## an As vacancy near the interface of Al2O3 on In-terminated InAs(001), 2.0 Å into the InAs from interface 1, the upper cation-terminated (001) face of InAs against Al2O3, at a site bonded to 4 In
TASK results
remark: one site in one model; shallow levels aren't counted; a nearby site is lower; a lower state of another sort isn't counted; includes a wider rearrangement of the stack; the defect moves or rebonds away from this site
energetically favoured charge state with E_F at the top of the InAs valence band: 3 e
thermodynamically stable charge state at E_F = E_CBM in InAs: 1 e